First-principles data

| Formula | Space group | Theory | Result |
|---|---|---|---|
| Sc2IrGa3 | P6_3/mmc | r²SCAN | real relative permittivity (n² − k²) at 633 nm 8.1; imaginary part of the dielectric function at 633 nm 21 |
| PuGa2 | P6/mmm | r²SCAN | magnetization M 1.93 μ_B/atom |